Computed values

Task: estimate the rev-vdW-DF2 result for Mo(CO)6 on Si-terminated tetragonal MoSi2(112) with 4.8 preadsorbed H atoms per nm² (slab cell with a surface area of 1.65 nm²).
Answer: d(Mo–C) in the adsorbate 2.06 angstrom and d(C–O) in the adsorbate 1.15 angstrom

Q: What does rev-vdW-DF2 give for gaseous Cr(thd)3 (from the crystal with space group C2/c, 4 formula units per primitive cell, hypothetical packing copied from the Sc analogue, an ordered model of a disordered crystal)?
A: The μ is 0.65 D and the average Cr–O bond length is 1.946 angstrom.

Q: What does RPBE//r2SCAN+rVV10 give for the reaction O-AlMeCl* + OH → O-AlCl(CH2)* + H2O (hydrogen abstraction by a radical; following O-H* + AlMe2Cl → O-AlMeCl* + CH4; the grafted Al is bonded to one O and one OH of the surface) on α-cristobalite SiO2(101) with a single-silanol surface concentration of 4.9 × 10¹⁴ cm⁻² (A_cell = 1.63 nm²) (remark: not checked against measurements)?
A: The E_rxn (non-interacting reactants to non-interacting products) is -0.81 eV, the E(adsorbed products before desorption) − E(separated reactants) is -0.88 eV and the energy of desorption of the volatile reaction product is 0.07 eV.

Task: estimate the r2SCAN ΔSCF result for the Si_Hf–Sr_Hf center in monoclinic hafnium oxide (P21/c) (charge -2, atom: Sr with 8 O at 2.27 to 3.13 Å, part of the defect) (remark: such values missed their lab check, which had only other elements).
Answer: Sr 3d core-level binding energy shift relative to substitutional Sr on the Hf site in charge state -2 0.61 eV, initial-state contribution to the Sr 3d core-level shift relative to substitutional Sr on the Hf site in charge state -2 0.56 eV and final-state component of the Sr 3d CLS (vs. Sr_Hf with q = -2) 0.05 eV

Task: estimate the r2SCAN+rVV10 result for the system of one B atom and a single unsupported 1H-WSe2 sheet without defects (at its landing site) (remark: bonds of the sheet break open).
Answer: net spin magnetic moment μ_s 1 μ_B

Q: What does HSE06 on r2SCAN geometries give for an O atom (bonded to 1 In and 3 Zn; 2.87 Å from the defect) at an O vacancy holding one H (charge +1; as H on metal; the missing O was bonded to 2 In and 1 Zn; nearest metals Zn at 2.0 Å, In at 2.1 Å, In at 2.5 Å, Zn at 2.8 Å and Zn at 3.2 Å) in amorphous indium zinc oxide with an atomic In:Zn ratio of 1:5 (remark: such values missed their lab check; a learned potential made the glass)?
A: The C_Q (e²qQ/h) of ¹⁷O is -2.26 MHz.

Task: estimate the HSE06 result for the V_O–V_O center in HZO (Pc) (on the O site with 2 Hf + 1 Zr neighbours at a mean 2.11 Å and the O site with 2 Hf + 2 Zr neighbours at a mean 2.19 Å, net spin 1 μB at charge +3 and 0 μB at charge +2, metastable configuration at charge +3) (remark: one charge is never the lowest (negative U); the pair isn't bound at some charges; such energies were too low in their lab check).
Answer: vertical emission energy for radiative capture of an electron by the defect in charge state +3 1.10 eV and vertical defect-to-conduction-band transition energy, initial charge +2 3.07 eV

Q: What does r2SCAN on r2SCAN+rVV10 geometries give for a surface N atom (bonded to 2 H and Si, and to Hf of the adsorbate; donating an H bond to O; 0.5 Å below the adsorbate-free surface's top heavy atom; one of 2 alike) beside intact adsorbed HfF4 on amorphous Si2N2O terminated with 1.7 NH2, 3.4 OH and 3.4 NH per nm² (adsorbed at a surface density of 0.85 × 10¹⁴ per cm²) (remark: one small patch, and a learned potential made the glass; the surface is metastable, as it has a lower form)?
A: The ground-state Bader charge of N is -1.68 e and the N Bader charge (core-hole state, incl. hole charge) is -1.47 e.